| Crystal | Symmetry | System | Functional | Quadrupolar coupling constant CQ of ¹¹⁵In [MHz] | Asymmetry of the EFG tensor | Site spin magnetisation (Voronoi-cell integration) [electrons] | net s-electron spin within the atom's projector augmented-wave sphere [electrons] | Np↑ − Np↓ in the atom's PAW sphere [electrons] |
|---|---|---|---|---|---|---|---|---|
| bixbyite In2O3 | Ia-3 | interstitial N, charge +2, spin 1/2, about C1 symmetry, nucleus: In with 6 O at 2.09 to 2.27 Å, 2.6 Å from the atom with the most spin | hybrid DFT (HSE06) | 287 | 0.33 | 0.004 | 0.003 | 0.002 |